DFT results

DFT-PBEsol predicts that In3As2Sb (space group I-4m2, tetragonal) (remark: doubtful) has an elastic constant C44 of 30.37 GPa, a Poisson's ratio (Hill average) of 0.306, a Vickers hardness (empirical estimate) of 3.403 GPa, a longitudinal speed of sound in a polycrystal of 3.787 km/s, a transverse speed of sound in a polycrystal of 2.002 km/s and an elastic Debye temperature of 213.7 K.
PET-OMat-S (machine-learned potential) gives ordered Ge0.2Si0.8C (space group R3m, rhombohedral) an elastic constant C44 of 150.1 GPa.